Simulation summary

## LaYO3 (P-6m2)
r²SCAN results
mean atomic volume: 20.7 Å^3/atom

## TlKRb2Br4 (P2/m)
r²SCAN results
length of lattice vector a: 8.299 Å
unit-cell edge length b: 4.798 Å
lattice constant c: 8.324 Å
ρ: 3.899 g/cm³
average nearest-neighbor distance: 3.364 Å
∠(a, c) of the conventional cell: 109.4 deg